Benchmark for Sc3Ni20B6 (Fm-3m)

### Lattice constant a
| source | value | notes |
|---|---|---|
| experiment | 10.585 Å | W2Cr21B6 type (tau) |
| GGA-PBE | 10.62 Å | calculated |